According to HSEsol, ScCu3Se3 (space group R-3) has a calculated direct gap Eg,dir of 1.792 eV.
At the r2SCAN meta-GGA level, Y2Sc3AlN6 (space group C2/m) shows a calculated direct gap Eg,dir of 1.462 eV.
According to DFT-LDA, ZrSnS4 (space group P3m1) has a calculated direct gap Eg,dir of 1.383 eV.
According to HSE06@PBE, zinc-blende GaAs (space group F-43m) (+2% biaxial strain in the (110) plane) has a calculated direct gap Eg,dir of 0.828 eV. As measured, unstrained GaAs (cubic, F-43m) has a band gap of 1.4 eV (298 K).
According to DFT (PBEsol), β-MgCl2 (space group P-3m1) (+1.5% biaxial strain in the (0001) plane, other dimensions held) has a calculated direct gap Eg,dir of 5.208 eV. When unstrained MgCl2 (R-3m) is measured, the band gap is 9.2 eV.
At the HSE06 hybrid DFT level, 21R-zinc sulphide (space group R3m) (input structure: variant 1 in space group R3m) shows a calculated direct gap Eg,dir of 3.438 eV. Experimentally, ZnS (β, F-43m) has a band gap of 3.66 eV.
According to HSE06@PBE, lithium tellurite (Li2TeO3) (space group C2/c) (ε_biax = -3.6% in the (001) plane) has a calculated direct gap Eg,dir of 4.624 eV.
At the GW (G0W0 from PBE) level, rock-salt NaBr (space group Fm-3m) (at 6 GPa) shows a calculated direct gap Eg,dir of 7.040 eV. In experiments on NaBr (NaCl structure, Fm-3m) at ambient pressure, the band gap is 7.5 eV.
At the DFT (PBE) level, nitratine (NaNO3) (space group R-3c) (+1.5% biaxial strain in the (11-20) plane) shows a calculated direct gap Eg,dir of 3.237 eV.
At the PBE+D3(BJ) level, K2Au4CdS4 (space group Ibam) (+1% biaxial strain in the (010) plane) shows a calculated direct gap Eg,dir of 2.091 eV.
According to HSE06@PBE, In4Te2SeS (space group P3m1) ((0001) biaxial strain, ε∥ = -3%, ε⊥ = 0) has a calculated direct gap Eg,dir of 0.856 eV.
At the HSE06@PBE level, Cd3Zn5O8 (space group Amm2) shows a calculated direct gap Eg,dir of 1.711 eV.
According to r2SCAN meta-GGA, 2H-SiGe (+2.4% uniaxial deformation along [11-20], cell otherwise fixed) has a calculated direct gap Eg,dir of 0.456 eV.
According to PBE0, cubic STO (space group Pm-3m) ((110) biaxial strain, ε∥ = +2%, ε⊥ = 0) has a calculated direct gap Eg,dir of 4.178 eV. Measurements on unstrained SrTiO3 (cubic perovskite, Pm-3m) find a smallest direct gap of 3.75 eV.
According to HSE06 hybrid DFT, a 2D sheet of bismuth telluride (Bi2Te3) has a calculated direct gap Eg,dir of 1.828 eV.
According to HSE06@PBE, Sn2GeSeTe2 (space group P3m1) (remark: doubtful: the gap is so narrow that the bands may be crossed or inverted) has a calculated direct gap Eg,dir of 0.132 eV.